| Crystal | Case | Functional | Remark | Result |
|---|---|---|---|---|
| gaseous Si(NC4H8)⁺ | singlet, cation of: (pyrrolidino)silicon | ωB97X-D3(BJ) | - | zero-point vibrational energy 3.286 eV |
| gaseous SbH(NHMe)2⁺ | doublet, cation of: hydridobis(methylamido)antimony | ωB97X-D3(BJ) | - | zero-point vibrational energy 3.109 eV |
| gaseous RhMe | name: methylrhodium | ωB97X-D3(BJ) | a ground state's spin is unsure | zero-point vibrational energy 0.943 eV; lowest harmonic vibrational wavenumber 525 cm-1; maximum harmonic wavenumber ν̃_max 3102 cm-1 |
| gaseous IrCp(cod) | name: (1,5-cyclooctadiene)(cyclopentadienyl)iridium | ωB97X-D3(BJ) | - | zero-point vibrational energy 7.361 eV |
| gaseous [AlMe2(OiPr)]2 | name: isopropoxodimethylaluminium dimer | ωB97X-D3(BJ) | - | zero-point vibrational energy 9.377 eV |
| gaseous Cu(hfac)(vtms) | name: (hexafluoroacetylacetonato)(vinyltrimethylsilane)copper | ωB97X-D3(BJ) | - | zero-point vibrational energy 6.103 eV |
| gaseous Ge(OH)(dmamp) | name: (1-dimethylamino-2-methyl-2-propoxo)(hydroxo)germanium | ωB97X-D3(BJ) | - | zero-point vibrational energy 5.890 eV |
| gaseous SnCl⁺ | singlet, cation of: tin monochloride | ωB97X-D3(BJ) | - | zero-point vibrational energy 0.028 eV; harmonic wavenumber (ωe) 445 cm-1 |